{"compound": "GeTe", "system": "freestanding sheet", "method": "r²SCAN", "VBM depth below vacuum [eV]": 4.8}
{"compound": "(010)-oriented Ag₂SiTe₃ surface", "space_group": "Cc", "system": "6.6 Å slab", "method": "HISS+SOC", "VBM depth below vacuum [eV]": 5.8}